First-principles data

zinc-blende InP (F-43m), Ga on P's site, charge 0, spin 1, about C3v symmetry, nucleus: In with 4 P at 2.56 Å, 6.46 Å from the atom with the most spin, mean of 6 alike / DFT-HSE06 (remark: the ground state is unsure; the isotropic part lacks core polarization) / ¹¹⁵In isotropic hyperfine constant 19.4 MHz / axial hyperfine parameter b for indium-115 (with A∥ = a + 2b) 3.75 MHz
bixbyite indium(III) oxide, Cr_{In}, charge +2, spin 1/2, on the In site with 6 O at a mean 2.19 Å, about C2 symmetry, nucleus: In with 6 O at 2.16 to 2.33 Å, 3.73 Å from the atom with the most spin, mean of 2 alike / PBEsol on HSE06 geometries (remark: the isotropic part lacks core polarization) / ¹¹⁵In isotropic hyperfine constant 14.7 MHz / axial hyperfine parameter b for indium-115 (with A∥ = a + 2b) 0.87 MHz
InGaZnO4 (P2/m), W on In's site next to interstitial F, Ga and Zn ordered in rows, charge +1, spin 1/2, on the In site with 6 O at a mean 2.19 Å, about Cs symmetry, nucleus: In with 6 O at 2.14 to 2.24 Å, 3.31 Å from the atom with the most spin, mean of 2 alike / r2SCAN on HSE06 geometries (remark: sensitive to the k-mesh; the isotropic part lacks core polarization) / ¹¹⁵In isotropic hyperfine constant 683 MHz / axial hyperfine parameter b for indium-115 (with A∥ = a + 2b) 6.11 MHz